With r2SCAN molecular dynamics, we obtain for the recoil ejection of AlCl from the surface of (100) surface of aluminum, initially bare, with 3.1 chlorine atoms added per square nanometer (kick along the outward normal to the group fragment of 1 Al and 1 Cl as a whole with ligands that it shared with its neighbours, which has 6 Al-Al and 1 Cl-Al bonds to the surface and whose Al lies 3.98 Å below the highest atom, 1.27 nm² cell at 0 K, one trajectory after a recoil of 4.351 eV) a force pulling the fragment of 1 Al and 1 Cl back (at 15.17 fs) of 1.51 eV/Å, a force pulling the fragment of 1 Al and 1 Cl back (at 31.4 fs) of 1.67 eV/Å, a force pulling the fragment of 1 Al and 1 Cl back (at 49.19 fs) of 1.39 eV/Å, a force pulling the fragment of 1 Al and 1 Cl back (at 67.57 fs) of 1.13 eV/Å, a force pulling the fragment of 1 Al and 1 Cl back (at 93.01 fs) of 0.87 eV/Å and a force pulling the fragment of 1 Al and 1 Cl back (at 120.28 fs) of 0.76 eV/Å.